First-principles data

According to PBE0, the Sr_Hf–Sc_Hf center in monoclinic HfO2 (remark: the host may rearrange around Sc_Hf–Sr_Hf(-1); the host may rearrange around Sr_Hf(0)) has an association energy (energy cost of separating the pair) for Sc_Hf^-1 + Sr_Hf^0 ⇌ (Sc_Hf–Sr_Hf)^-1 of 0.63 eV.